First-principles data

Compound; Space group; Case; Method; Remark; Result
dipolar dissociation (DD) channel e⁻ + OCH2CF3 → H⁻ + [CF3CHO]⁺ + e⁻ (gas phase); -; parent molecule: 2,2,2-trifluoroethoxyl radical; B2GP-PLYP-D3(BJ)//ωB97X-D3(BJ); not checked against measurements; minimum energy thermochemically required for the reaction at 0 K 11.56 eV
amorphous gallium zinc oxide (Ga:Zn = 1:5 in atomic ratio) with interstitial oxygen; -; site where the 0 charge state forms a peroxide anion, each O coordinated to two Zn, at 2.03 and 2.04 Å for one O and 1.90 and 2.16 Å for the other; DD-PBE0; "a learned potential made the glass; not checked against measurements, and a related check on crystals missed; one site in one model"; "(2−/0) transition level below the conduction band 1.82 eV; (2−/0) transition level above the valence band 1.78 eV"
neutral Mo atom interacting with a second neutral Mo atom in vacuum; -; spin-polarized (unrestricted), lowest state found; scalar-relativistic r²SCAN; -; "mean-square total spin ⟨S²⟩ at a distance of 0.7 Å 2.01; mean-square total spin ⟨S²⟩ at a distance of 0.8 Å 0.45; mean-square total spin ⟨S²⟩ at a distance of 0.9 Å 0.00; mean-square total spin ⟨S²⟩ at a distance of 1 Å 0.10; mean-square total spin ⟨S²⟩ at a distance of 1.1 Å 0.26; mean-square total spin ⟨S²⟩ at a distance of 1.2 Å 0.37"
4H-SiC; P63mc; Fe on Si's site, 4H polytype, charge -2, spin 2, on the hexagonal site of Si, about Cs symmetry, nucleus: Fe with 4 C at 2.04 to 2.05 Å, part of the defect and with the most spin; r²SCAN on HSE06 geometries; "transition-metal guests' couplings missed their lab check; sensitive to the k-mesh; the orbital term is left out, and may be large"; "⁵⁷Fe isotropic HFC constant -5.92 MHz; b(⁵⁷Fe) in A∥ = a + 2b 4.54 MHz"
amorphous InZnO_x (In/Zn = 1/1); -; O atom (neighbours Zn at 2.00 Å (which has 4 O), Zn at 2.06 Å (4 O), In at 2.16 Å (6 O), In at 2.32 Å (5 O)), defect-free, melt-quenched sample 2, broadened by 1 eV, energy scale aligned to the experimental peak of ZnO; r²SCAN with a full core hole; "such values missed their lab check; a learned potential made the glass"; "oxygen K-edge photoabsorption onset (defined by σ reaching 0.25 Mb) 531.46 eV; O K-edge XAS intensity-weighted average energy (IWAE, 528–548 eV) 538.17 eV; O K-edge XAS peak position (1st of 3 peaks) 533.7 eV; energy of the 2nd of 3 peaks in the O K-edge XANES 536.4 eV; O K-edge absorption peak energy (3rd of 3 peaks) 540.1 eV"
reaction Mo((CH3)3CN)* + O* → Mo(CH3C(CH2)(CH3)N)* + OH* on Mo(111); -; -; r²SCAN+rVV10//rev-vdW-DF2; this method puts whole depositions too far uphill; reaction energy for separately adsorbed reactants and products 0.46 eV
amorphous In-Ga-Zn oxide (In:Ga:Zn = 2:2:1); -; "O atom (of a hydroxyl; neighbours Ga at 1.89 Å (which has 4 O), Zn at 2.15 Å (5 O); H at 0.967 Å; 0.97 Å from the defect) at interstitial H (charge +1; as a hydroxyl; nearest metals Ga at 2.3 Å, Zn at 2.6 Å, Ga at 2.9 Å, In at 3.1 Å and Ga at 3.2 Å)"; r2SCAN; "such values missed their lab check; a learned potential made the glass; includes a lasting rearrangement of the glass"; "¹⁷O quadrupole coupling constant (C_Q) 7.32 MHz; EFG tensor asymmetry 0.80"
one Ti atom on defect-free freestanding single-layer 1H-WS2; -; -; HSE06+rVV10 on r²SCAN+rVV10 geometries; "not checked against measurements; a trap on the path costs more to leave; assumes that the spin changes freely"; activation energy for penetration of the sheet from the site where it lands 2.72 eV